{"compound": "NaLaPd10", "space_group": "P6/mmm", "method": "DFT-PBE", "heat of formation [eV/atom]": -0.28}